Computed values

abstraction MoO2Cl2(g) + GeH3(g) → MoO2Cl(g) + GeH3Cl(g) by transition-state theory with Eckart tunneling on PW6B95-D3(BJ)//ωB97X-D3(BJ) (remark: not checked against measurements; part of the path wasn't followed, so the barrier may be higher; overstated, as the saddle lies below the reactants) → log10 of the high-pressure-limit rate constant (cm³ molecule⁻¹ s⁻¹) at 100 °C -11.5, log10 of the high-pressure-limit rate constant (cm³ molecule⁻¹ s⁻¹) at 200 °C -12.0, log10 of the high-pressure-limit rate constant (cm³ molecule⁻¹ s⁻¹) at 300 °C -12.3, log10 of the high-pressure-limit rate constant (cm³ molecule⁻¹ s⁻¹) at 400 °C -12.5
gas-phase protolysis Mo(N(CH3)2)4 + (CH3)2NNH2 → Mo(CH3N(CH3)NH)(N(CH3)2)3 + HN(CH3)2 by transition-state theory with Eckart tunneling on PW6B95-D3(BJ)//ωB97X-D3(BJ) (remark: the same calculation in ωB97M-V missed its lab check on rates; part of the path wasn't followed, so the barrier may be higher) → log10 of the high-pressure-limit rate constant (cm³ molecule⁻¹ s⁻¹) at 100 °C -24.9, log10 of the high-pressure-limit rate constant (cm³ molecule⁻¹ s⁻¹) at 200 °C -23.1, log10 of the high-pressure-limit rate constant (cm³ molecule⁻¹ s⁻¹) at 300 °C -21.8, log10 of the high-pressure-limit rate constant (cm³ molecule⁻¹ s⁻¹) at 400 °C -20.9